First-principles data

crystal	symmetry	case	theory	remark	result
Zr$_9$TiIn$_2$	P4/mmm	-	r2SCAN with the coupling to phonons	-	γ (r2SCAN, with SOC correction if any) 42.85 mJ/(mol K²)
LuMoO$_4$	C2/c	-	r2SCAN with independent particles and HSE06's gap, at long wavelengths	-	long-wavelength birefringence in the independent-particle approximation 0.153; long-wavelength refractive index (IPA) 2.25
NiAs-type magnesium sulfide	P6$_3$/mmc	-	r2SCAN+rVV10	-	calculated bandgap energy 4.06 eV
SrWN$_3$	P2$_1$/c	temperature: 300, grain: 20	r2SCAN+rVV10	-	κ$_L$,c(300 K) from DFT (r2SCAN) + phonon BTE 4.86 W/(m·K)
NaPb4S5	Immm	-	r2SCAN+rVV10	-	spin polarization of the current (negative for minority spin) 0.00 %; Fermi velocity (RMS average) 4.02 10⁵ m/s; minimum plasma frequency over all directions 1.58 eV; resistivity–mean free path product 35.2 10⁻¹⁶ Ω m²; product of bulk resistivity and mean free path along the most favourable axis 18.3 10⁻¹⁶ Ω m²; ρ × λ (worst-case axis) 75.3 10⁻¹⁶ Ω m²
AgAl$_4$	R$\bar{3}$m	-	r²SCAN	-	theoretical density 4.43 g/cm³; decomposition energy (negative if stable) 10 meV per atom; cohesive energy per atom 3.45 eV per atom; total density of states (TDOS) at E$_F$ 0.30 per eV per atom
FeTiO3	Cc	-	Meep, on r2SCAN+U with the gap of HSE06	-	ER of the wire-grid polarizer (WGP) at 365 nm 3.1 dB; wire grid polarizer transmission (365 nm) 90 %
Ho$_6$ScSe$_8$	Fm$\bar{3}$m	-	phonons alone in r2SCAN, at 300 K	-	electron MFP at 300 K from r²SCAN 5.4 nm
Zn$_2$GeTe$_4$	I$\bar{4}$2m	-	r²SCAN	-	lattice contribution to the thermal conductivity at 300 K, maximized over direction (Boltzmann equation, r2SCAN functional) 5.64 W/(m·K)
Sc3Se2S2	C2/m	(101) surface	r2SCAN+rVV10	-	WF 3.79 eV
SrTeO3	P21/c	-	r²SCAN	-	net magnetization 0.00 μB/atom
Y$_4$GeTe$_3$	R$\bar{3}$m	-	r²SCAN	-	cell volume per atom 28.6 A^3/atom
chalcopyrite cadmium germanium phosphide	-	temperature: 300, mass of: Cd, mass: 65.4	Boltzmann equation in r2SCAN, with Cd's mass set to 65.4	-	orientation-averaged phonon thermal conductivity at 300 K from the Boltzmann transport equation using r²SCAN and a modified mass for one element 20.82 W/(m·K); largest principal value of the r2SCAN BTE lattice thermal conductivity tensor at 300 K with the mass of one element artificially altered 21.33 W/(m·K); lattice thermal conductivity along the least conductive direction at 300 K (BTE, r2SCAN, one element's atomic mass modified) 20.57 W/(m·K); κ$_L$,max/κ$_L$,min at 300 K (r²SCAN, BTE, mass of one element modified) 1.04; κ$_{lat}$ (avg., isotopically pure, 300 K, r2SCAN-BTE, mass of one element modified) 21.54 W/(m·K); mean fractional linewidth ⟨Γ/ω⟩ at T = 300 K from the phonon BTE (r2SCAN, one element assigned a different mass) 1.00 %
delafossite silver ferrite(01$\bar{1}$2) surface	R$\bar{3}$m	-	r2SCAN+U	-	VBM depth below vacuum 5.37 eV
Sb2TeSe2	R3m	-	AMSET without the carriers' screening of phonons (r2SCAN's bands fitted to HSE06's, with spin-orbit coupling)	-	AMSET thermopower at 600 K for 10¹⁹ cm⁻³ hole doping 322 μV/K; inverse hole lifetime due to polar phonons in the impurity-free crystal at 600 K 73.6 per ps; Fröhlich scattering fraction for holes in the impurity-free crystal at 600 K 88 %
Ag$_2$ZnSiTe$_4$	I$\bar{4}$	-	r²SCAN	-	clamped-ion permittivity ε$_∞$ computed with the r2SCAN functional 9.22
MnGaGeO5	No. 58	-	HSE06, on the structure from r2SCAN+U, of the electrons alone, at long wavelengths	-	refractive index n 1.846; linear birefringence 0.127
Ca$_5$Cr$_2$N$_7$	P$\bar{1}$	-	r²SCAN	-	ε(0) 15.6
MgHf$_5$N$_6$	C2/m	-	r²SCAN	-	G 180 GPa; E 440 GPa
chalcopyrite ZnGeSb$_2$	-	-	r2SCAN+rVV10	-	lattice contribution to the thermal conductivity at 300 K, maximized over direction (Boltzmann equation, r2SCAN functional) 16.96 W/(m·K)
Mn$_3$Pd	P$\bar{4}$m2	-	r2SCAN+DMFT at 600 K with a fixed double counting	-	sensitivity of the electrical resistivity to a factor-of-ten decrease in the assumed scattering rate 3 %; DMFT power factor in the paramagnetic state at 600 K 0.0 μW/(cm K²); electronic thermal conductivity κ$_e$ in the paramagnetic state at 600 K from DMFT 10.4 W/(m·K)
maleevite (BaSi$_2$B$_2$O$_8$)	-	-	r²SCAN	-	net magnetization 0.00 μB/atom
Bi$_2$Ge$_3$Te$_6$	R3m	-	r²SCAN	only rough, in a semimetal	ratio of the second-largest to the largest principal plasma energy 1
RbNaCrO$_4$	P31c	-	HSE	-	calculated smallest direct gap 4.68 eV